## Sr2PtTiO6 (I4/m, tetragonal), p-type transport
r2SCAN + SOC results
remark: The undoped crystal's own electrons and holes change the coefficient by 10 μV/K or more up to 10¹⁸ per cm³ at 900 K, and the second set's often at heavier doping and lower temperature too. Those values hang on the gap, and on giving electrons and holes the same relaxation time. r2SCAN usually makes a gap too narrow. HSE06 gives these bands a gap of 2.48 eV
absolute Seebeck coefficient S(T = 600 K) at doping level N = 1e+18 cm⁻³: 788 μV K⁻¹
absolute Seebeck coefficient S(T = 600 K) at doping level N = 1e+19 cm⁻³: 590 μV K⁻¹
absolute Seebeck coefficient S(T = 600 K) at doping level N = 1e+20 cm⁻³: 393 μV K⁻¹
absolute Seebeck coefficient S(T = 600 K) at doping level N = 1e+21 cm⁻³: 200 μV K⁻¹

## BaZn3V2O8(OH)2 (R-3m, rhombohedral), CB electrons
r2SCAN + SOC results
absolute Seebeck coefficient S(T = 900 K) at doping level N = 1e+18 cm⁻³: -804 μV K⁻¹
absolute Seebeck coefficient S(T = 900 K) at doping level N = 1e+19 cm⁻³: -606 μV K⁻¹
absolute Seebeck coefficient S(T = 900 K) at doping level N = 1e+20 cm⁻³: -407 μV K⁻¹
absolute Seebeck coefficient S(T = 900 K) at doping level N = 1e+21 cm⁻³: -208 μV K⁻¹

## silver(I) phosphate (C2/c, monoclinic), CB electrons
HSE06 + SOC results
absolute Seebeck coefficient S(T = 300 K) at doping level N = 1e+18 cm⁻³: -419 μV K⁻¹
absolute Seebeck coefficient S(T = 300 K) at doping level N = 1e+19 cm⁻³: -226 μV K⁻¹
absolute Seebeck coefficient S(T = 300 K) at doping level N = 1e+20 cm⁻³: -76 μV K⁻¹

## langasite-type Ba3Zn3(TeO6)(PO4)2
r2SCAN results
powder SHG coefficient: 0.93 pm/V
largest second-harmonic generation d coefficient for all-parallel polarisations: 1.35 pm/V
Miller's delta: 0.095 pm/V

## Ba4Cu2O7 (P2_1/c, monoclinic), calculated at 600 K
r2SCAN results
a-axis lattice thermal conductivity: 2.1 W/m-K
lattice thermal conductivity along [010]: 1.9 W/m-K
κL along c: 2.0 W/m-K

## Ni2MnSnO6 (R3, rhombohedral), calculated at 600 K
r2SCAN+U results
a-axis lattice thermal conductivity: 7.0 W/m-K
lattice thermal conductivity along [010]: 7.0 W/m-K
κL along c: 8.0 W/m-K

## Ag2MgSiSe4 (I-42m)
r2SCAN and r2SCAN+rVV10 results
high-frequency dielectric constant: 6.26
phonon contribution to the static permittivity: 2.26
n: 2.50
birefringence magnitude: 0.141
normal-incidence reflectance below the band gap: 0.184
electronic polarisability: 30.2 Å³ per formula unit

## MnPdTeO6 (P-31c), at 300 K
r2SCAN+U results
cubic-to-harmonic force ratio in percent at classical thermal displacements: 14
four-phonon percentage of the total scattering rate of heat-carrying phonons: 4
percentage contribution of tunneling to thermal conductivity: 2

## γ′-vanadia
r2SCAN results
shortest V–O bond length: 1.58 Å

## orthorhombic GeS2 (Fdd2)
r2SCAN results
refractive index na (E ∥ a): 2.235
index of refraction for b-polarized light: 2.278
index of refraction for c-polarized light: 2.081
measured: refractive index 2.25 (orthorhombic, single crystal, least principal value, yellow light)

## MgNi3F8 (R-3m, rhombohedral)
r2SCAN+U+rVV10 results
u_rms,∥c(Mg, 298 K): 0.140 Å
u_rms,⊥c(Mg, 298 K): 0.076 Å
u_rms,∥c(Ni, 298 K): 0.114 Å
u_rms,⊥c(Ni, 298 K): 0.071 Å
u_rms,∥c(F, 298 K): 0.109 Å
u_rms,⊥c(F, 298 K): 0.091 Å

## Ag2CuVTe4 (P-42m, tetragonal), p-type transport
r2SCAN + SOC results
remark: The undoped crystal's own electrons and holes change the coefficient by 10 μV/K or more up to 10¹⁸ per cm³ at 600 K and up to 10¹⁹ at 900 K, and the second set's often at heavier doping and lower temperature too. Those values hang on the gap, and on giving electrons and holes the same relaxation time. r2SCAN usually makes a gap too narrow
absolute Seebeck coefficient S(T = 600 K) at doping level N = 1e+18 cm⁻³: 452 μV K⁻¹
absolute Seebeck coefficient S(T = 600 K) at doping level N = 1e+19 cm⁻³: 374 μV K⁻¹
absolute Seebeck coefficient S(T = 600 K) at doping level N = 1e+20 cm⁻³: 201 μV K⁻¹
absolute Seebeck coefficient S(T = 600 K) at doping level N = 1e+21 cm⁻³: 76 μV K⁻¹

## LuAl3C3 (P63/mmc)
r2SCAN + SOC results
remark: The undoped crystal's own electrons and holes change the coefficient by 10 μV/K or more up to 10¹⁹ per cm³ at 600 K and up to 10²⁰ at 900 K, and the second set's often at heavier doping and lower temperature too. Those values, of which some even have their sign reversed, hang on the gap, and on giving electrons and holes the same relaxation time. r2SCAN usually makes a gap too narrow. HSE06 gives these bands a gap of 0.70 eV
300 K intrinsic carrier concentration: 6.5e+16 cm^-3
600 K intrinsic carrier concentration: 2.8e+18 cm^-3
900 K intrinsic carrier concentration: 1.3e+19 cm^-3

## Mg2HgCdS4 (I-42m, tetragonal), calculated at 300 K
r2SCAN results
median group velocity of heat-carrying phonons along the direction of highest thermal conductivity: 2.1 km s⁻¹
median lifetime of heat-carrying phonons along the direction of highest thermal conductivity: 5.4 ps

## 4H-zinc(II) sulfide
r2SCAN results
dominant Raman mode frequency: 277 1/cm
area % of the strongest Raman peak: 36
Raman efficiency of the strongest peak: 15 ×10⁻⁹ per cm per sr
total Raman efficiency S_tot: 43 ×10⁻⁹ per cm per sr
⟨ε∞⟩: 5.41
measured: ZnS (cubic, F-43m): electronic permittivity 5.13

## MgMo2O5 (Cmcm, orthorhombic)
r2SCAN+U results
F_vib(50 K): 69 meV/atom
F_vib(100 K): 68 meV/atom
F_vib(200 K): 61 meV/atom
F_vib(298 K): 46 meV/atom
F_vib(600 K): -35 meV/atom
F_vib(1000 K): -197 meV/atom

## strontium polonide (Fm-3m, cubic), CB electrons
r2SCAN + SOC results
absolute Seebeck coefficient S(T = 300 K) at doping level N = 1e+18 cm⁻³: -478 μV K⁻¹
absolute Seebeck coefficient S(T = 300 K) at doping level N = 1e+19 cm⁻³: -283 μV K⁻¹
absolute Seebeck coefficient S(T = 300 K) at doping level N = 1e+20 cm⁻³: -112 μV K⁻¹
absolute Seebeck coefficient S(T = 300 K) at doping level N = 1e+21 cm⁻³: -28 μV K⁻¹

## olivine-type magnesium thioaluminate, p-type transport
r2SCAN + SOC results
absolute Seebeck coefficient S(T = 900 K) at doping level N = 1e+18 cm⁻³: 797 μV K⁻¹
absolute Seebeck coefficient S(T = 900 K) at doping level N = 1e+19 cm⁻³: 599 μV K⁻¹
absolute Seebeck coefficient S(T = 900 K) at doping level N = 1e+20 cm⁻³: 401 μV K⁻¹
absolute Seebeck coefficient S(T = 900 K) at doping level N = 1e+21 cm⁻³: 205 μV K⁻¹

## Ta4Ni2C (Fd-3m)
r2SCAN results
tantalum phonon band centre: 139 1/cm
nickel phonon band centre: 191 1/cm
carbon phonon band centre: 658 1/cm

## Ti2VO6 (Pnnm, orthorhombic)
r2SCAN+U results
root-mean-square displacement of Ti along one axis at 298 K: 0.070 Å
root-mean-square displacement of V along one axis at 298 K: 0.075 Å
root-mean-square displacement of O along one axis at 298 K: 0.073 Å

## Cu2MgTiSe4 (I-42m), electrons
HSE06 + SOC results
highest power factor normalised by the relaxation time at room temperature: 8.0 ×10¹⁰ W/(m K² s)
highest power factor normalised by the relaxation time at 600 K: 24 ×10¹⁰ W/(m K² s)
highest power factor normalised by the relaxation time at 900 K: 35 ×10¹⁰ W/(m K² s)

## MgTiSiO5 (Cc, monoclinic), calculated at 600 K
r2SCAN results
lattice component of thermal conductivity (κl): 2.8 W/m-K
lattice contribution to thermal conductivity in the isotopically pure limit: 2.8 W/m-K
lattice thermal conductivity including grain-boundary scattering (100 nm grains): 2.6 W/m-K
thermal diffusivity due to phonons: 0.84 mm²/s
volumetric heat capacity at constant volume: 3.31 MJ/(m³ K)
heat-capacity-weighted anharmonic linewidth-to-frequency ratio in percent: 7.3

## Sr2PrSbO6 (P2_1/c, monoclinic)
r2SCAN results
root-mean-square displacement of Sr along one axis at 0 K: 0.042 Å
root-mean-square displacement of Pr along one axis at 0 K: 0.032 Å
root-mean-square displacement of Sb along one axis at 0 K: 0.028 Å
root-mean-square displacement of O along one axis at 0 K: 0.060 Å

## SrMg5Bi4 (P-3m1)
r2SCAN+rVV10 results
average on-site IFC (Sr): 56 N/m
average on-site IFC (Mg): 56 N/m
average on-site IFC (Bi): 82 N/m